Calculated properties

Compound, Space group, Case, Theory, Calculated Eg [eV]
ordered CsSnBr0.5Cl2.5, P2_1/c, -, DD-RSH-CAM with spin-orbit coupling, 4.26
Cs2TlAsO3, R3m, -, DFT-HSE06, 2.48
HgMnS2, R3m, -, DFT-HSE06, 1.66
NaZnAs, Pca2_1, start: r²SCAN, GW (G0W0@r2SCAN), 1.57
Li2Se2, P6_3/mmc, -, DFT-HSE06, 1.00
Cd5(BO3)3F, Cm, -, DFT-HSE06, 3.39
AgInTe, Pnma, -, HSE06 with spin-orbit coupling, 0.10
LiB6C, Amm2, -, DFT-r2SCAN, 1.51
HfSb, P2_13, -, DFT-r2SCAN, 0.00
HgHCO2, C2/m, -, HSE06+D3, 4.36
LiRaCl3, P4/mbm, -, DFT-HSE06, 6.03
LiZn3, Imm2, -, DFT-r2SCAN, 0.00
Hg2GaTe3I, P1, -, DD-r2SCANH with spin-orbit coupling, 1.61
Sn3Te2I2, R-3m, -, DFT-HSE06, 0.86
SI2, P4_2nm, -, r2SCANh, 1.14
NbSeI, F-43m, -, DFT-HSE06, 1.01
K2NbO3(OH), P1, -, DFT-HSE06, 3.35
Pt3Ga2Al3Si, Imm2, -, DFT-PBEsol, 0.00
RbNaAu, Pnma, -, DFT-r2SCAN, 0.00
Cs2SnP2, Ibam, -, DFT-r2SCAN, 1.62
CsRb2AuO2, Pnnm, -, DFT-HSE06, 2.82
ordered RbHg0.5Zn0.5P, P-6m2, -, r2SCAN+rVV10, 0.00
LiPtSb, Pnma, -, DFT-r2SCAN, 0.00
La2CuAgI, P-6m2, -, r2SCAN+rVV10, 0.00
Pb2IBr2Cl, Pmc21, -, DD-RSH-CAM with spin-orbit coupling, 3.10
BaCuSi2P3, P21/m, -, DFT-HSE06, 1.02
In2(CN2)3, R-3c, -, DFT-r2SCAN, 2.62
Tl2BaBr4, Pmmn, -, DFT-HSE06, 2.59
CdGa2Te4, I-42m, -, DFT-HSE06, 1.23
Cu6W5S10I6, P1, -, DFT-HSE06, 1.56
CsNaSb2S4, P2/c, -, r2SCAN+rVV10, 1.68
BSeF, Amm2, start: r²SCAN, GW (G0W0@r2SCAN), 4.15